Simulation summary

PBEsol, with the gap widened to HSE06's run on rocksalt barium oxide (Fm3̄m, No. 225) finished: ion-clamped dielectric constant (E_g increased to the HSE06 value) = 3.7, static dielectric constant ε_0 with a scissor correction to the HSE06 gap = 297.4